Within r²SCAN, Li2Pd(IO3)6 [P3] is found to have a calculated smallest same-k valence-to-conduction gap with SOC of 1.83 eV.
Within r²SCAN, Sr5TaN5 [Pbcm] is found to have a calculated smallest same-k valence-to-conduction gap with SOC of 1.53 eV.
Within r2SCAN+rVV10, the thallium bismuth cadmium telluride TlBiCdTe₃ [P2₁/m, No. 11] is found to have a calculated smallest same-k valence-to-conduction gap with SOC of 0.76 eV.
YSc2NpO8 [Cmmm] was studied in r²SCAN, where its calculated smallest same-k valence-to-conduction gap with SOC equals 0.95 eV.